{"formula": "R-3c Ga2O3(01-12) on R-3c Al2O3(01-12), fit 2", "xc": "r2SCAN+rVV10 with HSE06 band edges", "remark": "this method missed its lab check", "valence band offset (Ga2O3 relative to Al2O3) [eV]": 0.36, "conduction band offset (Ga2O3 relative to Al2O3) [eV]": -3.20, "lab value": "the interface of Ga2O3 with Al2O3: conduction band offset 1.65 eV (Al2O3's edge is the higher, film on (-201) Ga2O3, XPS); the interface of Ga2O3 with Al2O3 (γ): valence band offset 0.74 eV (Ga2O3's edge is the higher, film, γ-Al2O3 on β-Ga2O3, XPS)"}
{"formula": "γ-Bi2MoO6(110)/tetragonal KN3(112)", "xc": "r2SCAN+rVV10 with HSE06 band edges", "valence band offset (Bi2MoO6 relative to KN3) [eV]": -1.02, "conduction band offset (Bi2MoO6 relative to KN3) [eV]": -3.50}
{"formula": "tetragonal Ga2AsP(001) [zincblende (100)]/cubic CuCl(100), lattice match 2", "xc": "r2SCAN+rVV10 with dielectric-dependent hybrid r2SCAN band edges", "remark": "not checked against measurements", "valence band offset (Ga2AsP relative to CuCl) [eV]": 0.47, "conduction band offset (Ga2AsP relative to CuCl) [eV]": -0.73}
{"formula": "cubic GaAs(110)/ferroelectric orthorhombic HfO2(110)", "xc": "r2SCAN+rVV10 with HSE06 band edges", "valence band offset (GaAs relative to HfO2) [eV]": 3.74, "conduction band offset (GaAs relative to HfO2) [eV]": -0.99, "lab value": "the interface of GaAs with HfO2: valence band offset 2.1 eV (GaAs's edge is the higher); the interface of HfO2 with GaAs: conduction band offset 1.9 eV (in size)"}